Computed values

## tetragonal AgLa₂Sc (110) surface (P4mm), 15.1 Å slab
PET-OMAD-S (machine-learned potential) results
surface energy: 0.7 J/m^2

## orthorhombic AlLuSi (Cmcm)
MACE-MPA-0 (machine-learned potential) results
heat of formation: -0.6 eV per atom

## V4C3 (Cmmm), neutral C vacancy (site 2 of 2), 28-atom cell, V-rich
r²SCAN results
E_f: -0.6 eV

## orthorhombic ordered Hf₀.₅Ti₀.₅Te₂ (110) surface (Imma), 5.5 Å slab
WC results
remark: doubtful: it includes the strain energy of another functional's geometry
surface energy: 0.4 J/m^2

## monoclinic SSe₃V₃ (Cm)
MS-PBEl results
remark: doubtful: it includes the strain energy of another functional's geometry
mixing energy relative to V₃Se₄ and V₃S₄ in the C2/m structure: -108.1 meV per atom

## orthorhombic GePd₃ (Pnma)
r2SCAN+SOC results
remark: doubtful: it includes the strain energy of another functional's geometry
heat of formation: -0.4 eV per atom

## Ti6NiAl2 (P-62m), neutral Ti vacancy (14-fold site), 27-atom cell
GGA-PBEsol results
electronic DOS in a window of about ±0.4 eV centered on the Fermi energy: 1.200 states/eV per atom

## tetragonal La₂PoTe (P4/mmm)
r²SCAN results
volume per atom: 35 Å³ per atom

## Y4SbBi3 (P2/c), neutral Bi vacancy (site 1 of 3), 32-atom cell, from the pure elements
r2SCAN+D3(BJ)-ATM results
E_f: 3.3 eV

## RbNa4I5 (C2/m), (110) surface, 8.8 Å film
LDA results
remark: doubtful: it includes the strain energy of another functional's geometry
surface energy: 0.3 J/m^2

## tetragonal Ru₃V₂ (I4/mmm), neutral vacancy on the Ru sublattice (4-fold site), supercell size: 25 atoms
LDA results
electronic DOS in a window of about ±0.4 eV centered on the Fermi energy: 0.948 states/eV per atom

## orthorhombic CoHfSi₂ (001) surface (Cmcm), 3.9 Å slab
HSE results
remark: doubtful
electronic DOS in a window of about ±0.2 eV centered on the Fermi energy: 0.517 states/eV per atom

## A15 Nb₃Si (Pm3̄n), Sn-on-Nb substitution, 1 out of 24
GGA-PBEsol results
electronic DOS in a window of about ±0.4 eV centered on the Fermi energy: 0.836 states/eV per atom

## monoclinic Br₄KRb₂Tl (P2/m), neutral antisite K on the Rb sublattice (site 2 of 2), supercell size: 32 atoms
DD-r2SCANH results
calculated largest eigenvalue gap in the neighborhood of the Fermi level: 6.335 eV
calculated HOMO-LUMO energy gap ΔE_HL: 6.335 eV

## Ti4Mo3, (10-11) film, about 11 Å thick ({433} on the underlying cubic axes)
BEEF-vdW results
workfunction: 3.4 eV

## ZrSnTe4 (Cmc21), sheet, 1 layer
GW (G0W0@r2SCAN) results
calculated direct gap E_g,dir: 1.723 eV

## orthorhombic As₂CsNaPt (Cmcm)
HSE results
calculated direct gap E_g,dir: 1.617 eV

## rhombohedral B₄GaP₅ (R3m), neutral Li in an interstitial position, supercell size: 30 atoms
r²SCAN results
electronic DOS in a window of about ±0.4 eV centered on the Fermi energy: 0.133 states/eV per atom

## tetragonal F₃Li₂Rb (I4/mmm)
WC results
remark: without LO-TO splitting
top zone-centre optical mode: 475 1/cm

## trigonal F₆MgZn₂ (P3̄1m)
r2SCAN+D4 results
hole effective mass (harmonic mean over directions): 2.223 m_e

## Cd4GeSe6 (Cc)
r2SCAN-L results
calculated largest eigenvalue gap in the neighborhood of the Fermi level: 1.074 eV
calculated HOMO-LUMO energy gap ΔE_HL: 1.074 eV
experiment: band gap 1.77 eV (single crystal, direct, photocurrent quantum yield spectra)

## 1T-Te₂V, Sb-on-vanadium substitution, 1 out of 9
HISS results
net spin magnetisation per cell: 11.86 μ_B
largest on-site spin moment: 2.026 μ_B

## tetragonal CaNSnY₂ (P4/mmm), neutral antisite Y on the Ca sublattice, supercell size: 30 atoms
LDA results
electronic DOS in a window of about ±0.4 eV centered on the Fermi energy: 0.469 states/eV per atom

## Fe5C2 (C2/c), (001) surface, 7.3 Å film
r²SCAN results
magnetization M: 1.7 μ_B/atom